Computed values

DFT-LDA gives Mg_i^0 in magnesium metatitanate in No. 2 (30-atom supercell, elemental reference states) (remark: doubtful: it includes the strain energy of another functional's geometry) an energy of formation of 1.41 eV.